Formula  Symmetry  Case  Method  ΘD (elastic) [K]
Cs2BaZn2S4  C2/m  -  DFT-PBEsol  197.5
Ta-Zn-Al compound TaZnAl₂  I4/mmm, tetragonal  -  DFT-PBEsol  443.9
titanium vanadium nitride Ti₃V₂N₄  C2/m, monoclinic  -  DFT-PBEsol  826.6
potassium thorium selenide K₄ThSe₄  C2/m, monoclinic  -  DFT-HSE06  166.1
Pd5Sn  Pmmn  on the lattice of Pd5Al  DFT-r2SCAN  311.6
Li₂Ta₂SeTe₃  P3m1, trigonal  -  DFT-PBEsol  262.0
BeHgZn2S4  R3m  -  DFT-PBEsol  306.6
scandium antimonide ScSb  P6₃/mmc, hexagonal  NiAs-type input structure  SevenNet-0 (machine-learned potential)  199.0
Nb-Co-Al compound NbCo₂Al  P4/mmm, tetragonal  -  DFT-PBEsol  510.4
Sr-Pd-Ag compound Sr₂Pd₂Ag  C2/c, monoclinic  -  PET-OMAD-S (machine-learned potential)  210.3
hafnium sulfide Hf₂S₃  C2/m, monoclinic  -  DFT-PBEsol  327.4
magnesium chromium oxide Mg₃CrO₆  R3, rhombohedral  -  DFT-r2SCAN  629.3
PdCu2Ag  P4/mmm  -  DFT-r2SCAN  292.3
NiAs-type IrSb  -  -  DFT-PBEsol  274.6
zirconium platinum germanide ZrPtGe  Pnma, orthorhombic  -  DFT-PBEsol  361.2
V-Cr-Mn compound V₂CrMn  P4/mmm, tetragonal  -  DFT-r2SCAN  558.7
Ti-Ir compound TiIr₂  Pnma, orthorhombic  -  PET-MAD-S 1.6 (machine-learned potential)  381.8
Sc4SnAsTe2  P2/m  -  DFT-PBEsol  315.7
Ag-Rh-Cu-Al compound Ag₃Rh₃Cu₆Al₄  Cm, monoclinic  -  DFT-r2SCAN  341.1
La-Rh-Li compound La₄RhLi₃  Pmm2, orthorhombic  -  DFT-PBEsol  144.9
magnesium aluminum selenide Mg₃Al₂Se₆  R3, rhombohedral  -  DFT-r2SCAN  252.8
K2AgCuTe2  P-6m2  -  DFT-PBEsol  205.7
Pt-Cu compound PtCu₅  P2/m, monoclinic  -  DFT-r2SCAN  334.2
Rh-Ag compound Rh₅Ag  Cmmm, orthorhombic  -  DFT-PBEsol  423.6
cesium indium hydride Cs₂InH₅  P4/mmm, tetragonal  -  DFT (LDA)  230.5
ZnInPS  R3m, rhombohedral  -  DFT-r2SCAN  318.9
In₂B₂PSb₃  P4̄m2, tetragonal  -  DFT-PBEsol  267.9
yttrium cadmium silicide Y₂Cd₃Si₂  C2/m, monoclinic  -  DFT-PBEsol  316.1
CuAl₃As₂Se₂  P4̄m2, tetragonal  -  DFT-r2SCAN  351.9
LiCdBN₂  I4̄m2, tetragonal  -  DFT-r2SCAN  317.0
infinite-layer SrCuO₂  P4/mmm, tetragonal  -  optB88-vdW  482.7
Y4CoPtPd  P2/m  -  DFT-r2SCAN  245.1